Q: What does r2SCAN + spin-orbit coupling give for MnCu₃LiS₄ (P-43m)?
A: The spin magnetisation is 0.22 T.

Task: estimate the r2SCAN + spin-orbit coupling result for Sc2Fe3Ga4 (Fmmm).
Answer: spin magnetisation 0.43 T